DFT results

solid Zr(iPr-amd)2Cl2, molecular crystal, space group P21/c, 8 formula units per primitive cell by rev-vdW-DF2 => average Zr–Cl bond length 2.448 Å, average Zr–N bond length 2.223 Å, smallest intermolecular H–H separation 1.95 Å, shortest intermolecular d(Cl···H) 2.59 Å, shortest intermolecular d(C···H) 2.60 Å